Simulation summary

Within DFT (r2SCAN), a neutral O vacancy defect (VO) (next to 4 Zn) in CdZn3SnO6 (R3m) (33-site supercell, all Δμ = 0 relative to the elemental phases) is found to have a ΔE_f of 2.9 eV.

Within hybrid DFT (HSE06), Na7Ag5Sb4O16 (P2) is found to have a calculated bandgap energy of 2.0 eV.

Within DFT-PBEsol, PtNi8 (I4/mmm) is found to have an isotropic aggregate V_S of 3.060 km s⁻¹ and an elastic Debye temperature θ_D of 458.3 K.

A neutral Co vacancy defect (VCo) (3-fold site) in LaCo12B6 (R-3m) (cell size N_atoms = 38) was studied in DFT (r2SCAN), where its average DOS within approximately ±0.4 eV of the Fermi level equals 0.635 states/eV per atom, its spin polarization near E_F equals -31.75 %, its net spin magnetic moment per cell equals 19.17 Bohr magnetons and its highest spin moment of any atom equals 1.554 Bohr magnetons.